| Formula | Symmetry | Functional | Magnetic moment [μB/atom] |
|---|---|---|---|
| orthorhombic Na₄P₂Se₆ | #64 | r²SCAN+rVV10 | 0.0 |
| triclinic WGaCs₃O₆ | #1 | r²SCAN | 0.0 |
| famatinite Cu₃SbS₄ | - | r²SCAN+rVV10 | 0.0 |
| orthorhombic Pb₆Li₅ | #71 | r²SCAN+rVV10 | 0.0 |